Calculated properties

crystal	symmetry	method	formation energy from the elements [eV/atom]
Tl2Ti2O7	Fd-3m	r²SCAN	-2.09